Formula & Space group & Case & Functional & Remark & Volume per atom [Å^3/atom] \\
\hline
trigonal AlGaN₂ & P3m1, #156 & 3 + 3 superlattice & DFT (PBEsol) & - & 10.9 \\
orthorhombic Ca₂Pd₂Ga & Fdd2, #43 & - & DFT (r2SCAN) & - & 21.6 \\
tetragonal CoPt₂ & I4/mmm, #139 & - & PET-OMat-S (machine-learned potential) & - & 14.2 \\
PtAuAl & Cmmm & 1 + 1 superlattice & vdW-DF-cx & - & 15.4 \\
hexagonal PuGaSn & P6/mmm, #191 & 1 + 1 superlattice & DFT (PBEsol) & - & 22.1 \\
tetragonal RbTlK₂Cd₂O₄ & P4mm, #99 & 2 + 2 superlattice & SevenNet-l3i5+D3(BJ) (machine-learned potential) & - & 22.5 \\
trigonal NbSeS & P3m1, #156 & 2 + 2 superlattice & rev-vdW-DF2 & - & 20.6 \\
Ti2Fe3Pt3 & Pmmm & - & DFT (PBEsol) & doubtful & 13.4 \\